Task: estimate the HSE06@PBE result for HfMoO₅ (hafnium molybdenum oxide) (space group Pmn2₁) (at a pressure of 4 GPa).
Answer: calculated band-gap energy 2.35 eV

Task: estimate the DFT (r2SCAN) result for sodium tantalate (NaTaO₃) (space group R3c).
Answer: calculated band-gap energy 3.41 eV
Experimentally, NaTaO3 (perovskite) has a band gap of 4.0 eV (approximate value).

Q: What does hybrid DFT (HSE06) give for an atomically thin sheet of tin selenide (SnSe) (in the GeSe lattice)?
A: The calculated band-gap energy is 1.28 eV.

Task: estimate the LAK result for Ba3ZrTi2O9 (space group Cmmm) (+1.5% uniaxial strain along [100]).
Answer: calculated band-gap energy 2.48 eV